r²SCAN ΔSCF on r²SCAN+rVV10 geometries gives a Ru atom (in C7H9Ru; bonded to 5 C, and to 3 Ru of the surface) of the adsorbed product of the step Ru(EtCp)2 → Ru(EtCp)* + EtCp* on adsorbate-free Ru(0001) (coverage 0.99 per nm²) (remark: not checked against measurements; the product may have lower forms; less sure for a transition metal in a compound) a core-level Ru 3d5/2 binding-energy shift (relative to Ru bonded to 10 C in gaseous Ru(EtCp)2, after adding the adsorbate-free surface's work function) of -0.66 eV, an initial-state part of the Ru 3d5/2 shift (relative to Ru bonded to 10 C in gaseous Ru(EtCp)2, after adding the adsorbate-free surface's work function) of 2.39 eV and a final-state (screening) part of the Ru 3d5/2 shift (relative to Ru bonded to 10 C in gaseous Ru(EtCp)2, after adding the adsorbate-free surface's work function) of -3.05 eV.

r²SCAN predicts that a Zn atom (bonded to 3 O; to 4 O without the defect; 2.82 Å from the defect) at an O vacancy with one H 3.8 Å away (charge -1; as H on metal; the missing O was bonded to 2 Ga and 1 Zn; the metals nearest to the vacant site are Zn at 1.7 Å, Ga at 1.8 Å, Zn at 2.1 Å, Zn at 2.4 Å and Zn at 2.8 Å) in Ga-Zn-O in the amorphous phase (Ga:Zn at. ratio 1:2) (remark: not checked against measurements; a learned potential made the glass; metals trap two of the electrons, and in HSE06 such forms are almost never as stable as charge +1; without the cell's charged background, about 0.2 eV higher per unit of positive charge; with the core hole its sign may differ) has an initial-state Zn 1s binding-energy shift (relative to its element's mean in the defect-free film) of 1.01 eV and an initial-state Zn 1s binding-energy shift (relative to the same atom without the defect) of 0.32 eV.

BEEF-vdW on rev-vdW-DF2 geometries gives an ordered monolayer of the thiol C6H6S (R-SH → RS* + H*, R = phenyl, H* on a surface anion) on clean h-La<sub>2</sub>O<sub>3</sub>(0001) surface (4.99 molecules per nm², 2 per cell) (remark: this kind of calculation missed its lab check; such changes were mostly too negative; includes a rearrangement of the surface) a change in work function on coating (the step in the vacuum level, with no band bending) of 0.20 eV.

rev-vdW-DF2 gives the reaction AlCl3* → AlCl2* + Cl* on Al/Sc-terminated Al3Sc(111) precovered with 2.5 Me-amd per nm² (2.03 nm² cell, Me-amd: N,N'-dimethylacetamidinate) (remark: the saddle has no imaginary mode on a rigid slab; the layer rearranges into a higher form than its reference, and a lower one may exist) a Al-Cl distance in the transition state (breaking bond) of 3.31 Å, a net Bader charge on the adsorbate in the transition state of -1.47 e and a zero-point correction to the forward barrier of -0.02 eV.

HSE06-D3(BJ)//r²SCAN+rVV10 gives the etch step (*Si)3SiBr + NH3(g) → (*Si)3Si(NH2) + HBr(g) (NH3 replacing Br) on Si(111) with a single bromine atom chemisorbed on each first-layer silicon atom (1.15 nm² cell) (remark: not checked against measurements) an adsorption energy before reaction (negative if bound) of -0.15 eV, a reaction energy (from the separated reactants to the separated products) of 0.50 eV, a reaction energy (from the separated reactants to the adsorbed products, before desorption) of 0.16 eV and a desorption energy of the gaseous product of 0.33 eV.

r²SCAN molecular dynamics predicts that the recoil ejection of SiCl2 from the surface of rearranged form of amorphous SiO2 with free OH, then modified (added HCl: 4.1 per nm²) (kick along the outward normal to the group SiCl2 as a whole, which has 2 Si-O bonds to the surface and whose Si lies 1.29 Å below the highest atom, 1.45 nm² cell at 0 K, one trajectory after a recoil of 32.21 eV) (remark: a learned potential made the glass) has a largest displacement in the slab (as the SiCl2 comes clear) of 1.25 Å.

HSE06 on r²SCAN+rVV10 geometries predicts that layered hexagonal GaN alloyed with Zn and Si (16.7% and 16.7% of the cation sublattice, respectively), flat layers imposed (clamped to the wurtzite phase's (0001) plane at 0% biaxial strain, one quasi-random Ga32Zn8Si8N48 cell) (remark: not checked against measurements) has a highest filled level relative to the wurtzite film's (aligned at the anions) of -0.09 eV and a lowest empty level relative to the wurtzite film's (aligned at the anions) of -0.06 eV.

rev-vdW-DF2 predicts that inward transport of hydrogen atoms at the (111)-oriented palladium surface (the most weakly bound atom of an adsorbed layer of 15.1 H atoms/nm² (9 per cell), with the others left on the surface, from its most stable site up to 2.15 Å deep to that 2.15 to 4.3 Å deep) (remark: not checked against measurements) has an overall barrier (without zero-point energy) of 0.19 eV, a zero-point correction to the barrier of 0.09 eV and a rate prefactor (300 °C) of 3.9e+12 s⁻¹.

RPBE on rescaled rev-vdW-DF2 geometries gives Zr in place of one Si atom 1.9 Å below the Si-terminated TaSi2(10-12) surface (Zr relaxes off the site) (remark: the same calculation in rev-vdW-DF2 missed its lab check on pure metals; a host atom moved far off its site) a substitution energy (Zr taken from solid Zr, Si returned to solid Si) of 1.87 eV and a segregation energy (from the like site 4.2 Å deep, negative if this site is favored) of 0.10 eV.

r²SCAN with semicore states predicts that an In atom (bonded to 6 O at 2.05 to 2.36 Å) in amorphous oxide with a metal composition of In:Ga:Zn = 3:1:1 (defect-free, quenched sample 7) (remark: such values missed their lab check, which had only other elements; a learned potential made the glass) has a quadrupole coupling C_Q of ¹¹⁵In of 300 MHz.

r²SCAN+rVV10 gives the etch step (*N)3SiF + HF(g) + H2O(g) → (*N)2SiF2 + *NH + H2O(g) (HF breaking the Si-N back bond, with H2O as the proton's relay) on amorphous Si<sub>3</sub>N<sub>4</sub> substrate covered with NH<sub>2</sub> at 4.3 per nm² and NH at 4.3 per nm² (at the Si that starts bonded to F at 1.61, N at 1.74, N at 1.74 and N at 1.75 Å, whose 1.74 Å bond breaks, 1.16 nm² cell) (remark: not checked against measurements; one patch of a glass that a learned potential made; one site of one small amorphous model; the surface is metastable, as it has a lower form) a co-adsorption energy of both molecules before reaction (negative if bound) of -1.63 eV.

HSE06 ΔSCF on r²SCAN+rVV10 geometries predicts that a surface Si atom (bonded to Cl, Si and 2 Ge, and to N of the adsorbate; 1.9 Å below the adsorbate-free surface's top heavy atom) beside intact adsorbed aniline on dimerized (100) surface of Si<sub>0.5</sub>Ge<sub>0.5</sub> with (2×1) periodicity and one chlorine atom adsorbed on each dimer atom (coverage 0.82 per nm²) (remark: one random arrangement of the alloy) has a core-level Si 2p3/2 binding energy (from the vacuum level of the adsorbate-free surface, calibrated to one measured line) of 106.75 eV and a core-level Si 2p3/2 binding-energy shift (relative to the substrate's own line) of 1.32 eV.

r²SCAN gives K diffusion via vacancies in titanium disilicide [Fddd] (on Si's site, paired with a vacancy of Si, axes a < b < c, rich limits set by the pure elements or spontaneous vacancies, ignoring other compounds) (remark: this method missed its lab check; diffusion in real samples may be far faster) an activation energy of diffusion with equilibrium vacancies (Ti-rich) of 1.89 eV and an activation energy of diffusion with equilibrium vacancies (Si-rich) of 2.68 eV.

BEEF-vdW on rescaled rev-vdW-DF2 geometries gives a layer of atomic F on the Al-terminated NiAl(100) surface (4.5 F atoms/nm²) (remark: the same calculation in rev-vdW-DF2 missed its lab check on pure metals; the clean slab may be magnetic; metastable, as a structure with another adatom moved lies lower) a mean adsorption energy per F atom (F taken from gaseous HF minus ½ H2, negative if exothermic) of -2.12 eV.

ωB97X-D3(BJ) gives gaseous WOCl4(py)⁻ (doublet, anion of: tetrachlorooxo(pyridine)tungsten) a Hirshfeld charge on the W atom of 0.47 e, a Hirshfeld charge on the O atom of -0.32 e, a Hirshfeld charge on each Cl atom of -0.29 e, a Hirshfeld charge on the pyridine ligand of 0.01 e, a Hirshfeld spin population on the W atom of 0.82 and a Hirshfeld spin population on the O atom of -0.04.

RPBE on rescaled rev-vdW-DF2 geometries predicts that the δ-Ni<sub>2</sub>Si(100) slab in which one Ni atom 0.7 Å below the Ni-terminated surface is replaced by Nb (axes b < a < c) (remark: the same calculation in rev-vdW-DF2 missed its lab check on pure metals; the clean slab may be magnetic; a host atom moved far off its site) has a substitution energy (Nb taken from solid Nb, Ni returned to ferromagnetic solid Ni) of 1.33 eV.

r²SCAN predicts that interstitial B at the C core of the Lomer edge dislocation in SiC [F-43m] (Burgers vector 1/2⟨110⟩, line along ⟨110⟩, glide plane (001), core structure: 5/7 ring, one defect per 12.3 Å of line) (remark: not checked against measurements; the crystal between the cell's cores is strongly sheared) has a transition level above the bulk valence band (+3/+2, in the bulk) of 0.91 eV and a transition level above the bulk valence band (+2/+1, in the bulk) of 1.19 eV.

HSE06 ΔSCF on r²SCAN+rVV10 geometries predicts that an Al atom (in CH3Al; bonded to C, and to 2 N and Ga of the surface) of reacted AlMe3 (split into CH3Al (on Ga and N) and 2 × CH3 (on Ga)) on bare GaN(10-10) (coverage 1.01 per nm²) (remark: its lab check passed, but had no case like this; its calibration, in a metal, may not carry over; other products may be lower) has a core-level Al 2p3/2 binding energy (from the vacuum level of the adsorbate-free surface, calibrated to one measured line) of 79.17 eV.

rev-vdW-DF2 predicts that Si<sub>3</sub>H<sub>8</sub> on Ni/Si-terminated NiSi(111) + 1.9 dmap/nm² precoverage (1.54 nm² cell, dmap: 1-dimethylamino-2-propoxide) (remark: this method missed its lab check on clean surfaces; an adsorbed state may be short-lived; it may split as it lands; the layer has a lower arrangement that the search missed; the clean surface's cell may differ in width) has a change in adsorption energy from the clean surface (positive if weaker) of -0.03 eV.

HSE06 on r²SCAN+rVV10 geometries gives vacancy-compensated P42/nmc HfO<sub>2</sub> with 6.25 cation% Y and 1.56% of the O sites empty (dopants filling adjacent cation layers in sequence, layer normal along c of the polar phase) (stress-free, Hf30Y2O63 cell) (remark: not checked against measurements) a highest filled level relative to the polar Pca21 phase's (aligned at the anions) of -0.11 eV and a lowest empty level relative to the polar Pca21 phase's (aligned at the anions) of 1.16 eV.

harmonic transition-state theory on RPBE//rev-vdW-DF2 gives the reaction TiI4* + SiI3* → TiI3* + SiI4* on Si-terminated TiSi(210) (axes b < c < a) (remark: an adsorbate has partly split; further bonds break past the saddle) a log10 of the forward rate constant in s⁻¹ (200 °C, per site at unit coverages) of 5.0, a log10 of the forward rate constant in s⁻¹ (300 °C, per site at unit coverages) of 6.3, a log10 of the forward rate constant in s⁻¹ (400 °C, per site at unit coverages) of 7.3 and a log10 of the backward rate constant in s⁻¹ (300 °C, per site at unit coverages) of 7.6.

HSE06 on r²SCAN geometries predicts that an O atom (bonded to 2 Ga and 1 Zn; 3.30 Å from the defect) at an O vacancy (charge +2; the missing O was bonded to 3 Ga; nearest metals Ga at 2.0 Å, Ga at 2.2 Å, Ga at 2.2 Å, Ga at 3.1 Å and Ga at 3.6 Å) in amorphous Ga-Zn oxide (Ga:Zn = 5:1) (remark: such values missed their lab check; a learned potential made the glass) has a quadrupole coupling C_Q of ¹⁷O of 6.21 MHz.

HSE06 on r²SCAN geometries predicts that an O atom (neighbours Ga at 1.81 Å (which has 4 O), Ga at 1.88 Å (5 O), In at 2.16 Å (5 O); 2.51 Å from the defect) at an O vacancy holding one H (charge -1; as H on metal; the missing O was bonded to 1 In and 2 Ga; nearest metals Ga at 1.3 Å, Ga at 2.0 Å, In at 2.2 Å, Ga at 3.5 Å and Ga at 3.6 Å) in In-Ga-O in the amorphous phase (In:Ga at. ratio 1:5) (remark: such values missed their lab check; a learned potential made the glass; metals trap two of the electrons, and in HSE06 such forms are almost never as stable as charge +1) has a quadrupole coupling C_Q of ¹⁷O of 5.74 MHz and a field-gradient asymmetry η of 0.52.

r²SCAN predicts that a pair made of Hf-site Ti and O-site N (TiHf–NO) in ordered Hf<sub>0.5</sub>Zr<sub>0.5</sub>O<sub>2</sub> [Pc] (polar orthorhombic phase, Hf and Zr in alternate (001) planes, charge +3, on the O site with 2 Hf at 2.04 to 2.13 Å and 1 Zr at 2.17 Å, atom: Ti with 6 O at 1.91 to 2.23 Å and 1 N at 1.98 Å, part of the defect) has a Bader charge of Ti (ground state) of 2.22 e.